Simulation summary

## ScFe2P2 in I4/mmm
DFT-r2SCAN results
volume: 12.6 Å³/atom

## VMn2O4 in Pna2_1, no. 33
r2SCAN+U results
volume: 12.1 Å³/atom

## Ta4HfAs4 in I4/m, no. 87
DFT-r2SCAN results
volume: 19.0 Å³/atom

## SmIrAl4Si2 in P4/mmm
DFT-PBE results
volume: 18.1 Å³/atom

## IrPtCs2O6 in P-3m1, no. 164
DFT-r2SCAN results
volume: 18.7 Å³/atom

## BaH3BO4 in P6_3, no. 173
r2SCAN+rVV10 results
volume: 10.2 Å³/atom

## FeCeO3 in Pnma, no. 62
DFT-PBE results
volume: 12.0 Å³/atom

## RbBiCd2Se4 in P-3m1
DFT-r2SCAN results
volume: 30.7 Å³/atom